Simulation summary

## CdSiAsN (I212121)
DFT-LDA results
remark: doubtful: it includes the strain energy of another functional's geometry
formation energy referenced to the I-42d phases of CdSiAs2 and CdSiN2: 199.0 meV/atom

## Ag3Hg2In3Te8 (P-4, no. 81)
DFT (PBEsol) results
remark: without LO-TO splitting
top zone-centre optical mode: 166 cm⁻¹